Simulation summary

compound  symmetry  method  remark  highest zone-center phonon [cm⁻¹]
NaAgIBr  R3m  PET-MAD-S 1.6 (machine-learned potential)  without LO-TO splitting  152